Calculated properties

| compound | system | theory | remark | result |
|---|---|---|---|---|
| ZrO₂ with the monoclinic P21/c structure, Mg acceptors on 6.25% of the cation sublattice, O-site vacancies (3.12%) providing charge compensation | clamped to the polar phase's (001) plane at +2% biaxial strain, in its own lowest orientation, one quasi-random Zr30Mg2O62 cell | r2SCAN+rVV10 | - | cell volume normalised by the number of cation sites 35.03 Å^3; in-plane film stress, averaged over the two in-plane directions (tensile > 0) 0.6 GPa |
| reaction Al(acac)(CH3)2* → Al(CH3)2* + acac* on Ru(10-15) | acac: acetylacetonate | rev-vdW-DF2 | this method puts whole depositions too far uphill | reaction energy with each species adsorbed separately -0.28 eV |
| gas-phase dissociation MoCl5(SMe)⁺ (rearranged) → MoCl5⁺ + SMe | - | ωB97M-V//ωB97X-D3(BJ) | not checked against measurements | 0 K dissociation energy 2.43 eV |
| gas-phase reaction In(NMe2)(OiPr)2 → In(NMe2)(OiPr) + OiPr | - | PBE0-D3(BJ) | - | In-O bond distance to the departing ligand in the reactant complex 1.989 Å; total Wiberg-Mayer bond order to the leaving ligand 0.76; reciprocal of the compliance constant of the bond that breaks 271 N/m; Bader charge of the leaving ligand in the reactant -0.61 e; ΔE_elec for dissociation into unrelaxed fragments 301 kJ mol⁻¹ |
| monoclinic (P21/c) Hf0.5Zr0.5O2 with Y on 6.25% of the cation sites and compensating vacancies on 1.56% of the O sites | clamped to the polar phase's (111) plane at +3% biaxial strain, in its own lowest orientation, one quasi-random Hf15Zr15Y2O63 cell | DFT (LDA) | not checked against measurements | direction-averaged clamped-strain static permittivity 19.3; zero-frequency out-of-plane permittivity, strain-clamped, with long axis roughly 55° and twofold axis roughly 55° from the film normal and the normal in the obtuse monoclinic angle 19.2; mean optical dielectric constant 5.17; lowest principal clamped static permittivity ε^S 16.2; intermediate principal low-frequency dielectric constant at constant strain, ionic plus electronic 20.3; maximum principal value of the clamped static dielectric tensor (constant strain) 21.4 |
| amorphous In-Ga-O with In:Ga = 2:1 | O atom (bonded to 2 In and 1 Ga; 3.33 Å from the defect) (the lower in shift of 2 such) at an O vacancy holding two H (charge +2; as one H on metal and a hydroxyl; the missing O was bonded to 3 In and 1 Ga; nearest metals In at 2.1 Å, Ga at 2.1 Å, In at 2.4 Å, In at 2.6 Å and In at 3.3 Å) | DFT (r2SCAN) | not checked against measurements; a learned potential made the glass; without the cell's charged background, about 0.2 eV higher per unit of positive charge; with the core hole its sign may differ | O 1s binding energy shift without final-state effects, relative to the O average in the defect-free film 0.03 eV; O 1s binding energy shift without final-state effects, relative to the same atom in the absence of the defect 0.16 eV |
| amorphous oxide with a metal composition of In:Ga:Zn = 3:1:2 | O atom (bonded to 1 In, 1 Ga and 1 Zn at 1.86 to 2.20 Å), defect-free, quenched sample 4 | DFT (r2SCAN) | such values missed their lab check; a learned potential made the glass | electric quadrupole coupling constant C_Q of the O-17 nucleus 5.43 MHz; ηQ 0.22 |
| 4H-SiC | Ti incorporated on the Si sublattice, on the quasi-cubic site of Si, net spin 0 μB at charge 0 and 1 μB at charge -1 | hybrid DFT (HSE06) | such values missed their lab check | ΔE_rel at q = 0, initial geometry q = -1 0.41 eV; Huang–Rhys factor S for relaxation in charge state 0 from the geometry of charge state -1 5.9; effective mode energy in charge state 0, one-dimensional 0/-1 configuration coordinate 61 meV; ΔE_rel at q = -1, initial geometry q = 0 0.38 eV; Huang–Rhys factor S for relaxation in charge state -1 from the geometry of charge state 0 5.8; effective mode energy in charge state -1, one-dimensional 0/-1 configuration coordinate 57 meV |